First-principles data

## Ac1 K1 O2 (space group C2/c, No. 15)
r2SCAN meta-GGA results
high-frequency dielectric constant: 3.45
lowest optical phonon frequency: 52 cm⁻¹
max. Gamma-point phonon frequency (incl. LO/TO splitting): 470 cm⁻¹
frequency of K vibrating in phase with its periodic images: 141 cm⁻¹

## K1 Li1 O1 (space group Cmce, No. 64)
r2SCAN meta-GGA results
energy relative to the most stable decomposition products: 8 meV/atom

## HfTiZn2Al4 (space group P4/mmm)
r2SCAN meta-GGA results
E$_{f}$: -0.42 eV atom⁻¹

## Cs2 K1 Sb1 (space group F$\bar{4}$3m, No. 216)
HSE06 hybrid DFT results
calculated E$_{g}$ (direct): 1.81 eV

## KCl2F (space group R3m)
HSE06 hybrid DFT results
V/N: 29.3 Å3/atom

## Mn2 P1 Rb1 Se1 (space group I4mm, No. 107)
HSE06 hybrid DFT results
calculated energy band gap: 1.81 eV

## Tb2RuPt (space group Fm-3m)
r2SCAN meta-GGA results
remark: 4f moments left out
magnetic moment: 0.00 μ_B/atom

## As1 B1 Mg1 O4 (space group Pnma, No. 62)
HSE06 hybrid DFT results
magnetic moment: 0.00 μ_B/atom

## Ba3 Cu2 Te1 (space group P3m1, No. 156)
r2SCAN meta-GGA results
magnetic moment: 0.00 μ_B/atom

## Rb2SnI6 (space group Fm-3m)
an independent-particle absorption spectrum (r2SCAN+rVV10, shifted to HSE06's gap) results
maximum theoretical power conversion efficiency (PCE) of a solar absorber layer 100 nm thick: 8.7 %
birefringence Δn at 589 nm: 0.000
n at 589 nm: 2.21
calculated blueshift of the optical absorption onset from the electronic band gap: 0.58 eV

## Ca3 K2 O10 Si3 (space group P$\bar{1}$, No. 2)
G0W0 from r2SCAN results
minimum direct gap from r²SCAN-based G₀W₀: 7.33 eV
ΔE$_{g}$ (direct minus fundamental, G0W0 from r²SCAN): 0.18 eV

## Ga1 Mg1 Pt1 (space group Pnma, No. 62)
r2SCAN, from the optical spectrum results
ω$_{p}$,intra: 5.92 eV